Ge7C (P3m1) by PET-OMAD-S (machine-learned potential) -> polycrystalline shear modulus in the Voigt-Reuss-Hill approximation 42.68 GPa, Hill-averaged Young's modulus 107.7 GPa, elastic stiffness constant C11 127.9 GPa, elastic stiffness constant C12 49.23 GPa, elastic stiffness constant C13 39.94 GPa, elastic stiffness constant C33 166.8 GPa
InGaAlP3 (Cm, #8) by PET-MAD-S 1.6 (machine-learned potential) -> polycrystalline shear modulus in the Voigt-Reuss-Hill approximation 41.08 GPa, Hill-averaged Young's modulus 104.0 GPa
PtSi (F-43m) by SevenNet-l3i5 (machine-learned potential) -> polycrystalline shear modulus in the Voigt-Reuss-Hill approximation 4.36 GPa, Hill-averaged Young's modulus 12.89 GPa, total energy with respect to the Pnma structure 249.3 meV atom⁻¹
BeS2 (Cccm, #66) by r²SCAN -> polycrystalline shear modulus in the Voigt-Reuss-Hill approximation 13.85 GPa, Hill-averaged Young's modulus 37.31 GPa, Poisson's ratio from the Hill-averaged bulk and shear moduli 0.347, polycrystalline longitudinal sound velocity 5.527 km/s, polycrystalline shear wave velocity 2.676 km/s, Debye characteristic temperature from elastic data 324.9 K